## Co3Ni in P63/mmc, (10-10) surface, 8.5 Å film
vdW-DF-cx results
vacuum work function: 5.0 eV

## hexagonal AlFe3Sc2 in P63/mmc, no. 194, (10-10) facet, t_film = 8.6 Å
GGA-PBEsol results
magnetization M: 0.7 Bohr magnetons per atom

## ferroelectric LiTaO3 in R3c, Ag substituting for Ta, 1 in 14
revM11 results
computed gap between the highest occupied and lowest unoccupied levels: 8.003 eV

## hexagonal GaMn3Hf2 in P63/mmc, no. 194, (10-10) facet, t_film = 12.7 Å
r²SCAN results
mean nearest-neighbor separation: 2.609 angstrom
slab thickness between the outermost nuclei: 12.65 angstrom
minimum nearest-neighbour distance: 2.369 angstrom

## tetragonal In6Ir4Ba in I-42m, no. 121
PET-MAD-S 1.6 (machine-learned potential) results
B0: 103 GPa

## trigonal Ga3PtSr3Ge2 in P31m, no. 157, neutral missing strontium atom (v_{Sr}), supercell of 27 atoms
HSE results
DOS near EF (about ±0.4 eV): 0.293 states/eV per atom

## monoclinic SnGeTe2S2 in C2, no. 5
PBEsol+D3 results
remark: doubtful: the gap is so narrow that the bands may be crossed or inverted
computed band gap Eg: 0.1 eV

## orthorhombic PdRb2Se2 in Immm, no. 71, barium incorporated on the rubidium sublattice (Ba_{Rb}), 1 out of 16
HSE results
computed widest band gap in the vicinity of the Fermi level: 1.570 eV
computed gap between the highest occupied and lowest unoccupied levels: 0.000 eV

## monoclinic Pd4Pt5IrSi5 in C2, no. 5, two widely spaced dopants
MACE-MPA-0 (machine-learned potential) results
remark: doubtful: the cells may differ in a second way, such as a distortion that only some of them made, so their differences needn't come from the stated change
binding energy Eb of the defect pair (negative for attraction): 0.034 eV

## monoclinic Zn3Cu2Sc2 in C2/m, no. 12
r²SCAN results
formation energy from the elements: -0.3 eV atom⁻¹

## monoclinic TaSr2N3 in C2/c, no. 15
GGA-PBEsol results
formation energy from the elements: -1.2 eV atom⁻¹

## perovskite calcium hafnium sulfide, (100) facet, t_film = 13.9 Å
r²SCAN results
conduction band minimum below the vacuum level: 4.2 eV

## tetragonal Ga2AgLiS4 in I-4, no. 82, lead incorporated on the silver sublattice (Pb_{Ag}), 1 out of 4
vdW-DF-C09 results
remark: doubtful: it includes the strain energy of another functional's geometry
energy of substitution: 1.8 eV

## monoclinic GaIn7As7Sb in Cm, no. 8, cadmium incorporated on the indium sublattice (Cd_{In}) (site 1 of 5), 1 out of 14
SCAN+rVV10 results
remark: doubtful: it includes the strain energy of another functional's geometry
energy of substitution: 0.8 eV

## YHBrI, neutral H vacancy in a sheet, 36-atom cell
HISS results
remark: doubtful
conduction band minimum below the vacuum level: 3.0 eV

## trigonal In2AgAuNi in P3m1, no. 156, neutral silver antisite on the indium site (Ag_{In}) (next to 3 Ag, 3 Au, 3 In and 2 Ni), supercell of 30 atoms
GGA-PBEsol results
DOS near EF (about ±0.4 eV): 0.489 states/eV per atom

## monoclinic Sr4As2ClBr in P2/m, no. 10
HSE results
atomic volume: 33 Å^3/atom

## ScAuIn in P-6m2, (11-20) surface, 11.6 Å film
MGGAC results
computed band gap Eg: 0.0 eV

## InGa2AlAs4 in I-4, neutral Ga vacancy (site 1 of 2), 32-atom cell, from the pure elements
r²SCAN+D3(BJ)-ATM results
formation energy E_f: 3.9 eV

## Na2HgF4 in C2/m, (010) surface, 8.5 Å film
HSE results
computed smallest direct gap: 3.904 eV

## Pb2HgO2Cl2 in C2/m, (010) surface, 7.8 Å film
GGA-PBEsol results
E_surf: 0.3 J m⁻²

## monoclinic Al3GaN2P2 in Cm, no. 8, (010) facet, t_film = 5.2 Å
LDA results
remark: doubtful: it includes the strain energy of another functional's geometry
E_surf: 1.0 J m⁻²

## cubic InAgPdHf in F-43m, no. 216, silicon incorporated on the indium sublattice (Si_{In}), 1 out of 8
MS0 results
DOS near EF (about ±0.4 eV): 0.355 states/eV per atom

## Ag3Mg, (0001) film, t ≈ 7 Å, outermost Ag atoms replaced with Cu
GGA-PBEsol results
remark: doubtful
DOS near EF (about ±0.2 eV): 0.630 states/eV per atom

## monoclinic VAgSrTe3 in P21/m, no. 11, (100) facet, t_film = 7.6 Å
HSE results
magnetization M: 0.3 Bohr magnetons per atom

## tetragonal NiVLaP2 in I-4m2, no. 119, (100) facet, t_film = 3.8 Å
HSE results
remark: doubtful: it includes the strain energy of another functional's geometry
E_surf: 1.1 J m⁻²

## rhombohedral double perovskite TaBiBa2O6, strontium incorporated on the tantalum sublattice (Sr_{Ta}), 1 out of 4
r²SCAN results
M_tot per cell: 2.983 μB
highest spin moment of any atom: 0.297 μB

## hexagonal AuYSi in P-62m, no. 189, (10-10) facet, t_film = 12.0 Å
HSE results
computed band gap Eg: 0.0 eV

## Zr3FeAl3Si2 in P-62m, (10-10) surface, 17.1 Å film
GGA-PBEsol results
DOS near EF (about ±0.2 eV): 0.571 states/eV per atom

## tetragonal Co2CaSb2 in I4/mmm, no. 139, (100) facet, t_film = 8.5 Å
r²SCAN results
computed band gap Eg: 0.0 eV

## AsP5, sheet
r²SCAN results
a-axis length: 3.336 angstrom
unit-cell edge length b: 14.37 angstrom
thickness t measured between outermost atomic centres: 2.979 angstrom

## monoclinic La4As2SbBi in P2/m, no. 10, neutral hydrogen at an interstitial site (H_{i}), 32-atom supercell, referenced to the pure elements
HSE results
remark: doubtful: it includes the strain energy of another functional's geometry
formation energy E_f: 0.7 eV